When the (010) surface of Ta2VC3 (Immm) (10.9 Å film) is calculated with optB88-vdW (remark: doubtful: it includes the strain energy of another functional's geometry), the surface energy γ is 1.7 J m-2.

When Au₄V(110) surface (I4/m, no. 87) (d_slab = 4.6 Å) is calculated with SevenNet-l3i5 (machine-learned potential), the surface energy γ is 0.8 J m-2.

We ran PET-MAD-S 1.6 (machine-learned potential) on Ag₂S(100) surface (Cmcm, no. 63) (d_slab = 9.3 Å) and found that its surface energy γ is 0.3 J m-2.

We ran PET-OMat-S (machine-learned potential) on HgMnTe₂(112̄0) surface (R3m, no. 160) (d_slab = 6.8 Å) (remark: not the ground state) and found that its surface energy γ is 0.2 J m-2.

When PW(112̄0) surface (P6̄m2, no. 187) (d_slab = 9.6 Å) is calculated with PET-OMAD-S (machine-learned potential), the surface energy γ is 2.5 J m-2.

We ran PET-MAD-S 1.6+D3(BJ) (machine-learned potential) on the (110) surface of TaP (I41md) (5.9 Å film) and found that its surface energy γ is 2.7 J m-2.

We ran r2SCAN meta-GGA on the (11-20) surface of In2PAs (R3m) (8.5 Å film) (remark: doubtful: it includes the strain energy of another functional's geometry) and found that its surface energy γ is 0.6 J m-2.

When Al₅CoNi(010) surface (Cm, no. 8) (d_slab = 7.0 Å) is calculated with DFT (PBEsol), the surface energy γ is 1.4 J m-2.

When the (100) surface of Fe2GeSi (P21) (13.7 Å film) is calculated with MACE-MPA-0 (machine-learned potential), the surface energy γ is 1.6 J m-2.

When Ca₂F₆Sr(101̄0) surface (P3̄m1, no. 164) (d_slab = 10.2 Å) is calculated with DFT (PBEsol), the surface energy γ is 0.7 J m-2.

We ran DFT-LDA on the (010) surface of Rh2SiGe (Pmc21) (12.9 Å film) (remark: doubtful: it includes the strain energy of another functional's geometry) and found that its surface energy γ is 2.6 J m-2.

We ran PET-OMAD-S (machine-learned potential) on AlB2-type B₂Hf(112̄0) surface (P6/mmm, no. 191) (d_slab = 4.7 Å) and found that its surface energy γ is 3.5 J m-2.

We ran DFT (PBEsol) on GeNiPdSi(100) surface (Pmn2₁, no. 31) (d_slab = 6.9 Å) and found that its surface energy γ is 1.6 J m-2.

We ran RPBE+D3 on AuGaLi(110) surface (F4̄3m, no. 216) (d_slab = 19.1 Å) (remark: doubtful: it includes the strain energy of another functional's geometry) and found that its surface energy γ is 0.9 J m-2.

We ran PET-OMat-S (machine-learned potential) on chalcopyrite AgGaTe₂(110) surface (d_slab = 4.5 Å) and found that its surface energy γ is 0.2 J m-2.

We ran r2SCAN meta-GGA on pyrite-type As₂Pd(001) surface (d_slab = 12.2 Å) (remark: doubtful: it includes the strain energy of another functional's geometry) and found that its surface energy γ is 0.8 J m-2.